With HSE06 ΔSCF on r2SCAN+rVV10 geometries, we obtain for an N atom (bonded to 2 C and Zr, and to Hf of the surface; one of 2 alike) of intact adsorbed Zr(NMe2)4 on clean (-111)-oriented monoclinic HfO2 surface (adsorbate coverage of 0.76 per nm²) (remark: not checked against measurements) a N 1s core-level shift relative to N bonded to 2 C and Zr in gas-phase Zr(NMe2)4 of 0.01 eV.
With r2SCAN, we obtain for an O atom (bonded to 3 Zn; 2.96 Å from the defect) at interstitial H (charge -1; as H on metal; nearest metals Ga at 1.6 Å, Zn at 1.8 Å, Zn at 3.0 Å, Ga at 3.4 Å and Ga at 3.4 Å) in amorphous Ga-Zn oxide (Ga:Zn = 2:1) (remark: not checked against measurements; a learned potential made the glass; usually not the lowest form at this charge; without the cell's charged background, about 0.2 eV higher per unit of positive charge; with the core hole its sign may differ) an initial-state O 1s core-level binding energy shift relative to the O average in the defect-free film of -1.16 eV and an initial-state contribution to the O 1s binding energy shift, referenced to the same atom with no defect present of -0.21 eV.
With rev-vdW-DF2, we obtain for an ordered monolayer of the phosphonic acid C6H2F5O3P (R-PO(OH)2 → RPO3H* + ½ H2, R = pentafluorophenyl) on bare Ru(0001) substrate (1-molecule cell, 2.65 molecules/nm²) (remark: this kind of calculation missed its lab check; such tilts were far too large) an inclination of the molecular tails to the surface normal of 2 deg.
Calculations on K on Mo's site in MoN (space group Pnma) (rich limits set by the pure elements or spontaneous vacancies, ignoring other compounds) with optB86b-vdW on r2SCAN geometries (remark: not checked against measurements; the perfect host can distort, which makes this less sure) yield a defect formation energy of dissolved K, Mo-rich chemical potentials, bulk K reference of 4.02 eV and a defect formation energy of dissolved K, N-rich chemical potentials, bulk K reference of 2.94 eV.
Calculations on the loss of H⁺ from [Ru(C3H3O4)(H2O)4]⁺ to give [Ru(C3H2O4)(H2O)4] in water (ligand, in any protonation state: malonate) with DLPNO-CCSD(T)/CBS//B3LYP-D4 plus ωB97M-V/SMD solvation with no outer waters and a literature proton hydration energy (remark: the same calculation in ωB97M-V/SMD missed its lab check; the method's mean absolute error on like measurements is 4.4 log units) yield a dissociation constant (pKa, 25 °C) of 1.5.
With r2SCAN, we obtain for an In atom (neighbours O at 2.07, 2.19, 2.22, 2.27 and 2.35 Å; H at 1.83 Å; nearest metal In at 3.12 Å; 1.83 Å from the defect) at interstitial H (charge -1; as H on metal; nearest metals In at 1.8 Å, In at 2.1 Å, In at 2.4 Å, Zn at 3.0 Å and Zn at 3.1 Å) in amorphous indium zinc oxide with an atomic In:Zn ratio of 2:1 (remark: not checked against measurements; a learned potential made the glass; usually not the lowest form at this charge; without the cell's charged background, about 0.2 eV higher per unit of positive charge; with the core hole its sign may differ) an initial-state In 1s core-level binding energy shift relative to the In average in the defect-free film of -0.20 eV and an initial-state contribution to the In 1s binding energy shift, referenced to the same atom with no defect present of -0.15 eV.
With r2SCAN+rVV10, we obtain for CoSi2(111) with Si–Co–Si trilayer termination and 0.9 N atoms nm⁻² adsorbed on the initially clean surface (surface area of 1.10 nm² per cell) (remark: a rebuilt layer, which a real surface needn't reach; r2SCAN+rVV10's magnetism here may be an artefact) a number of back bonds broken in the simulation cell of 3.
Calculations on the ligand-exchange channel of the gas-phase MoI4 + SiH3N(CH3)2 reaction leading to Mo(N(CH3)2)I3 + SiH3I with ωB97M-V//ωB97X-D3(BJ) (remark: not checked against measurements) yield an enthalpy of reaction at 298 K of -18.5 kJ/mol, a reaction free energy ΔG at 100 °C and 1 bar of -21.8 kJ/mol, a reaction free energy ΔG at 200 °C and 1 bar of -22.7 kJ/mol, a reaction free energy ΔG at 300 °C and 1 bar of -23.8 kJ/mol and a reaction free energy ΔG at 400 °C and 1 bar of -24.8 kJ/mol.
Calculations on Hf(CH2)(CH3)(ads) → Hf(CH3)(ads) + CH2(ads) on HfSi(210) (Si termination, cell axes b < c < a) with rev-vdW-DF2 (remark: this method missed its lab check) yield an intrinsic activation energy of the surface step, from the adsorbed reactant of 1.20 eV.
Calculations on the bond-breaking step HCOOH* → CHOH* + O* on chlorine-precovered molybdenum (321), 7.2 Cl nm⁻² (in-plane cell area 1.11 nm²) with r2SCAN+rVV10//rev-vdW-DF2 (remark: the same calculation in rev-vdW-DF2 missed its lab check on clean surfaces' barriers; the layer rearranges into a higher form than its reference, and a lower one may exist; any barrier to entering the layer is left out) yield a saddle-point energy with respect to the gaseous reactant of -0.99 eV.
With r2SCAN with a full core hole, we obtain for an O atom (neighbours Ga at 1.81 Å (which has 4 O), In at 2.13 Å (5 O), In at 2.15 Å (7 O); 2.25 Å from the defect) at an O vacancy (charge +2; the missing O was bonded to 2 In and 2 Ga; nearest metals Ga at 2.2 Å, In at 2.6 Å, In at 2.7 Å, Ga at 2.7 Å and Ga at 3.4 Å) in amorphous In-Ga oxide (In:Ga = 2:1) (1 eV broadening, energy scale calibrated to ZnO's measured peak) (remark: such values missed their lab check; a learned potential made the glass) an O K-edge absorption onset at a cross section of 0.25 Mb of 531.88 eV, an E_centroid (O K-edge XAS, 528–548 eV) of 538.43 eV, an energy position of peak 1 of 2 in the O K-edge X-ray absorption near-edge structure of 533.5 eV and an E_peak (O K-edge XAS, 2nd of 2 peaks) of 537.1 eV.
With r2SCAN, we obtain for Ta segregated at the Σ5 (310)[001] symmetric tilt grain boundary in fcc Ir (1 solute atom per 0.94 nm²) (remark: only its sign was checked against measurements) a Rice-Wang change in cleavage work per impurity atom (negative when embrittling), impurity at its minimum-energy site on either cleaved surface of 0.03 eV and a ΔW_sep per unit area with the solute on its preferred fracture surface, at the most stable site of 0.01 J m⁻².
Calculations on the aqueous cleavage of the Ge-Si bond of Ge(OH)-Si at a corner of a ten-atom cage cut from silicon and capped with H, as on a (111) face, with Si elsewhere (a cluster model of SiGe) by water (3 additional explicit water molecules, pure water, direct pathway without an adduct) with ωB97M-V/C-PCM//B3LYP-D4 (remark: this method missed its lab check; the change with temperature is unreliable; ωB97M-V's barriers for Ge and SiGe are far above those from measured etch rates) yield a lg(k/s⁻¹) per bond from Eyring theory in pure H2O at 80 °C of -12.5 and a lg(k/s⁻¹) per bond from Eyring theory in pure H2O at 160 °C of -9.3.
With r2SCAN+rVV10, we obtain for the band of the rock of CH3 bonded to Si (mixed with the antisymmetric Si-C stretch of CH3 bonded to Si; the lower in wavenumber of 2 such; 2 modes per cell) at the reacting site after the step O-H* + SiMe3(NMe2) → O-SiMe3* + HNMe2 on hydroxylated monoclinic ZrO2(-111), with 4.5 bridging OH per nm² (1.3 nm² cell) (remark: such values missed their lab check in r2SCAN+rVV10; the product may have lower forms) a minimum harmonic wavenumber among the band's modes of 750 cm⁻¹ and an upper end of the band's harmonic frequency range of 763 cm⁻¹.
Calculations on a silicon-on-strontium substitution in Aurivillius-phase SBT (space group Cmc21, no. 36) with DD-RSH-CAM (remark: a further charge may be stable) yield a highest thermodynamically stable charge state of 2 e and a lower limit of the stable charge states of 0.00 e.
Calculations on a recoiling Sb atom in GaSb (space group F-43m) (bonded to 4 Ga, 144-atom cell at 0 K, kicked about 3° off [100], 52° from pointing at a bonded neighbour, on a line that passes 2.0 Å from the Ga atom 4.7 Å ahead, one trajectory after a recoil of 13.1 eV) with r2SCAN molecular dynamics yield a PKA kinetic energy at t = 7.68 fs of 12.54 eV, a PKA kinetic energy at t = 10.2 fs of 12.14 eV, a PKA kinetic energy at t = 15.39 fs of 11.12 eV, a PKA kinetic energy at t = 23.66 fs of 9.32 eV, a PKA kinetic energy at t = 35.94 fs of 7.30 eV and a PKA kinetic energy at t = 53.35 fs of 5.75 eV.
Calculations on gallium vacancy near the heterointerface of pseudomorphic Al0.5Ga0.5N grown on GaN(0001) (1.0 Å inside GaN from its Ga-polar (0001) interface with Al0.5Ga0.5N (interface 1), bonded to 4 N) with HSE06 (remark: one site in one model; the defect moves or rebonds away from this site) yield a net spin moment of the cell at charge +3 of 0.00 Bohr magnetons and a shortest N–N internuclear distance across the vacancy with defect charge q = +3 of 1.53 Å.
With HSE06 ΔSCF on r2SCAN geometries, we obtain for an In atom (with a share of the trapped electrons; neighbours O at 2.18, 2.20, 2.27 and 2.33 Å; nearest metal Ga at 2.60 Å; 2.45 Å from the defect) at interstitial H (charge -1; as a hydroxyl; nearest metals In at 2.4 Å, Ga at 2.6 Å, In at 2.8 Å, Ga at 3.1 Å and Ga at 3.3 Å) in amorphous indium gallium oxide with an atomic In:Ga ratio of 1:1 (remark: not checked against measurements; a learned potential made the glass; metals trap two of the electrons, and in HSE06 such forms are almost never as stable as charge +1; without the cell's charged background, about 0.2 eV higher per unit of positive charge) an In 3d XPS binding energy shift vs. the mean over In atoms in the defect-free film of -0.23 eV.
Calculations on the 90 O atoms in amorphous mixed oxide of indium, gallium and zinc in the atomic proportions 2:1:3 (defect-free, melt-quenched sample 4) with r2SCAN with semicore states (remark: such values missed their lab check; a learned potential made the glass) yield a site-averaged absolute value of C_Q for ¹⁷O (all O sites) of 3.14 MHz, an average absolute ¹⁷O NQCC (C_Q) across the 28 sites bonded to 3 metal cations of 4.44 MHz, an average absolute ¹⁷O NQCC (C_Q) across the 59 sites bonded to 4 metal cations of 2.59 MHz and an average absolute ¹⁷O NQCC (C_Q) across the 3 sites bonded to 5 metal cations of 2.03 MHz.
Calculations on the recoil ejection of AlF from the surface of fluorinated α-Al2O3(0001), with 15.3 bridging F per nm², then modified (O replaced by 2 F: 2.2 per nm²) (kick along the outward normal to the group AlF as a whole, which has 4 Al-F bonds to the surface and whose Al lies 1.34 Å below the highest atom, 1.37 nm² cell at 0 K) with r2SCAN molecular dynamics (remark: not checked against measurements) yield an estimated asymptotic outward kinetic energy of AlF2 for an initial recoil energy of 13.36 eV of 1.15 eV, an estimated asymptotic outward kinetic energy of AlF2 for an initial recoil energy of 13.76 eV of 1.75 eV and an estimated asymptotic outward kinetic energy of AlF2 for an initial recoil energy of 19.23 eV of 6.86 eV.
Calculations on W (space group Pm-3n) (A15 structure, in shear on (001) along [110], other stresses relaxed) with r2SCAN (remark: past the first instability in r2SCAN) yield a strain perpendicular to the slip plane at a shear strain of 28% of 1.2 %.
With PBEsol ΔSCF on r2SCAN geometries, we obtain for a scandium-on-gallium substitution paired with a beryllium-on-gallium substitution in wurtzite gallium(III) nitride (charge -1, atom: Be with 4 N at 1.79 to 1.88 Å, part of the defect) (remark: such values missed their lab check, which had only other elements) a Be 1s binding energy minus that of beryllium substituting for gallium in charge state -1 of -0.03 eV.
With ωB97M-V//ωB97X-D3(BJ), we obtain for gaseous GaMe2(iPr-amd) (name: (N,N'-diisopropylacetamidinato)dimethylgallium) (remark: not checked against measurements; the ion is at best metastable; a dipole-bound anion wouldn't show in this basis) an adiabatic electron affinity of -0.86 eV.
With B3LYP-D4/C-PCM, we obtain for Si-H bond breaking by aqueous OH⁻ etchant on silicon (SiH(SiH3)F-H cluster model) (3 additional explicit H₂O, etchant at 1 mol L⁻¹, associative reaction path) (remark: this method missed its lab check; another path, with a much lower barrier, may be taken instead; rough, as its top isn't a saddle) a Gibbs free energy increase at 25 °C between the two points that define the ωB97M-V barrier of 45.4 kJ/mol.